First-principles data

crystal, case, theory, transverse in-plane strain ε_trans [%]
BiSb3S6, "two-dimensional (2D) nanosheet, uniaxially strained in-plane by +1%, normal to a shortest lattice vector", GGA-PBE, -0.042
TiSTe, "two-dimensional (2D) nanosheet, uniaxially strained in-plane by -1.5%, normal to a shortest lattice vector", GGA-PBEsol, 0.223
WMoSe3Te, "two-dimensional (2D) nanosheet, uniaxially strained in-plane by +1.5%, normal to a shortest lattice vector", GGA-PBE, -0.283
In2SeS, "sheet, +1.2% uniaxial strain along a shortest lattice vector", GGA-PBE, -0.339